Computed values

Ni7Ir [Fm-3m] by r2SCAN -> Ir local moment 0.62 μ_B
orthorhombic CsScNpSe5 [Cmcm, No. 63] by r2SCAN+rVV10 -> Np local moment 3.06 μ_B
triclinic C9H6EuN3O7 [P-1, No. 2] by r2SCAN+rVV10 -> Eu local moment 6.04 μ_B
trigonal KNaMoF6 [P-31c, No. 163] by r2SCAN+U -> Mo local moment 1.12 μ_B